Calculated properties

Task: estimate the CHGNet 0.3.0 (machine-learned potential) result for Ti2MnFe (No. 123) (+2.25% (001) biaxial strain).
Answer: strain energy 8.484 meV per atom and mean in-plane stress (negative in compression) 4.518 GPa

Task: estimate the CHGNet 0.3.0 (machine-learned potential) result for α-MoSi2 (No. 139) (-2% (110) biaxial strain).
Answer: strain energy 11.71 meV per atom and mean in-plane stress (negative in compression) -6.914 GPa

Task: estimate the r2SCAN+D3(BJ) result for an atomically thin sheet of Sb2SSeTe (+1.5% in-plane biaxial strain).
Answer: strain energy 3.235 meV per atom and mean normal membrane stress (tension positive) 1.394 N/m

Q: What does PET-MAD-S 1.6 (machine-learned potential) give for Ti3MoSi3Ge (No. 6) (+1% (001) biaxial strain)?
A: The strain energy is 1.844 meV per atom and the mean in-plane stress (negative in compression) is 1.921 GPa.

Q: What does PBEsol give for In3AlN4 (No. 160) (-3% (10-10) biaxial strain) (remark: doubtful)?
A: The strain energy is 21.58 meV per atom.

Task: estimate the SevenNet-0 (machine-learned potential) result for Ba3ZrTi2O9 (P4/mmm) (-3% biaxial strain in the (100) plane).
Answer: strain energy 26.53 meV per atom and mean in-plane stress (negative in compression) -10.77 GPa

Q: What does PBE+D3(BJ) give for NbW3S5Se3 (No. 6) ((001) biaxial strain, ε_∥ = +2.25%, ε_⊥ = 0)?
A: The strain energy is 13.91 meV per atom and the mean in-plane stress (negative in compression) is 5.300 GPa.

Q: What does PBEsol give for BaPCl (No. 9) (-3% (001) biaxial strain)?
A: The strain energy is 9.179 meV per atom and the mean in-plane stress (negative in compression) is -1.681 GPa.

Task: estimate the PET-OMat-S (machine-learned potential) result for Ir3Co7 (No. 156) (+1% (0001) biaxial strain).
Answer: strain energy 3.298 meV per atom and mean in-plane stress (negative in compression) 4.291 GPa

Q: What does PBE give for BaSrF4 (No. 123) (+2% (100) biaxial strain)?
A: The strain energy is 4.545 meV per atom and the mean in-plane stress (negative in compression) is 1.894 GPa.

Task: estimate the MACE-MPA-0+D3(BJ) (machine-learned potential) result for ilmenite CdSnO3 (+2% (10-10) biaxial strain).
Answer: strain energy 6.312 meV per atom and mean in-plane stress (negative in compression) 3.756 GPa

Task: estimate the PBE result for YInSc2Al2N6 (C2) (+1.6% uniaxial strain along [010]).
Answer: strain energy 2.480 meV per atom and uniaxial stress (tension positive) 4.601 GPa